First-principles data

When La2Ni2Au3 (C2/m) is calculated with r2SCAN, the ⟨d_NN⟩ (Ni site, 10-fold coordination) is 2.856 Å.